DFT results

ωB97M-V without VV10//ωB97X-D3(BJ) run on gaseous MoCpBr2, name: dibromo(cyclopentadienyl)molybdenum (remark: not checked against measurements) finished: α_iso (static, electronic) = 20.3 Å3
r2SCAN ΔSCF on r2SCAN+rVV10 geometries run on α-cristobalite SiO2(101) with 4.9 Q³ silanols/nm², C atom (in C12H33N4Ti; bonded to 2 H, N and C; C-N 1.46 Å, C-C 1.53 Å; one of 3 alike) of reacted Ti(NEtMe)4 (turned into C12H33N4Ti (with H from the slab, on O)), adsorbed at a surface density of 0.61 × 10¹⁴ per cm² (remark: not checked against measurements; other products may be lower) finished: core-level C 1s binding-energy shift (relative to C bonded to 2 H, N and C in gaseous Ti(NEtMe)4) = 0.02 eV, initial-state part of the C 1s shift (relative to C bonded to 2 H, N and C in gaseous Ti(NEtMe)4) = 0.65 eV, final-state (screening) part of the C 1s shift (relative to C bonded to 2 H, N and C in gaseous Ti(NEtMe)4) = -0.63 eV
r2SCAN + transition-state theory with a kT/h prefactor run on non-defect O atom near the interface of a-In3GaZn2O8 with an a-HfO2 overlayer, 3.4 Å into the amorphous HfO2 from interface 2, total charge +1, reaction: O-H → H on another O, sought towards the channel's middle (remark: one path at one site in one model; the products have a lower arrangement; not checked against measurements) finished: log10 kr (s⁻¹, ZPE-corrected, T = 125 °C) = 10.6, log10 kr (s⁻¹, ZPE-corrected, T = 400 °C) = 11.8
r2SCAN ΔSCF on r2SCAN+rVV10 geometries run on monoclinic ZrO2(-111) hydroxylated to 4.5 bridged OH groups/nm², surface O atom (bonded to 2 H and Zr; donating an H bond to Cl; 0.9 Å above the adsorbate-free surface's top heavy atom) beside reacted HCl (split into Cl (on Zr) and H (on O)), adsorbed at a surface density of 0.75 × 10¹⁴ per cm² (remark: its lab check passed, but had no case like this; other products may be lower) finished: BE(O 1s) relative to E_vac of the surface prior to adsorption (single-line experimental calibration) = 538.41 eV, O 1s CLS relative to the substrate component = 3.75 eV, initial-state component of the O 1s binding energy shift with respect to the substrate line = 1.75 eV, final-state contribution to the O 1s core-level shift relative to the substrate peak = 2.00 eV
hybrid DFT (HSE06) run on monoclinic hafnium(IV) oxide (P2_1/c, monoclinic), Si-for-Hf substitution next to interstitial O, charge -1, spin 1/2, about C1 symmetry, nucleus: Hf with 7 O at 2.06 to 2.20 Å, 2.14 Å from the atom with the most spin (remark: this charge is never the stable one; the isotropic part lacks core polarization) finished: ¹⁷⁷Hf isotropic hyperfine parameter a_iso = -8.77 MHz, ¹⁷⁷Hf anisotropic hyperfine parameter b (A∥ = a + 2b) = 0.72 MHz
transition-state theory on r2SCAN+rVV10 run on Mo(110) (clean surface), reaction MoCl5 → MoCl5* (between the inhibitors) at a full inhibitor layer of 1-octanethiol (bound by OctSH → C8H17S* + ½ H2; 5.9 per nm²), less one molecule per cell,, in-plane cell area 1.54 nm², pressure of the gas 10 Pa (remark: not checked against measurements; each molecule is taken to wait as the bound ion; from a constrained structure, not a true saddle; the adsorbed precursor is ionized, so this holds only at about one per cell; the inhibitors move aside, over an unknown barrier; the reference layer relaxed to a lower form; the top may be a constrained point on the way into the layer; with estimated vibrations) finished: Arrhenius Ea of the reaction from the adsorbed state at 400 °C = 1.08 eV, log10 of the pre-exponential factor for the reaction from the adsorbed state in s⁻¹ at 400 °C = 12.2, base-10 logarithm of the unimolecular rate constant from the adsorbed state in s⁻¹ at 400 °C = 4.1
hybrid DFT (HSE06) run on oxygen vacancy with incorporated nitrogen near the interface between amorphous HfO2 and the amorphous InGa3Zn2O8 beneath it, a-HfO2 side of interface 1, d = 5.8 Å (remark: one site in one model; a metastable level; this method missed its lab check) finished: 0/-1 trap level above the valence band edge of amorphous InGa3Zn2O8 = 2.46 eV
r2SCAN+rVV10//rev-vdW-DF2 run on cyclo[CH2CH2CH2CH2CHCH]* → cyclo[CH2CH2CH2CHCHCH]* + H* on Ru(10-11) (remark: the same calculation in rev-vdW-DF2 missed its lab check) finished: energy barrier for the surface reaction from the adsorbed initial state = 0.14 eV, transition-state energy relative to the gas-phase reactant = -1.87 eV